We ran r²SCAN+rVV10 on the reaction BH3(g) → BH2* + H* (dissociative adsorption; BH2 goes to the B atom and H to the Ge atom) at the two atoms of one dimer (bare Ge and bare B) on clean Ge(001)-2×1 (2.56 nm² cell) and found that its B-B bond length of the newly formed bond in the product is 1.65 Å and its H–Ge distance for the bond formed in the reaction, in the product is 1.55 Å.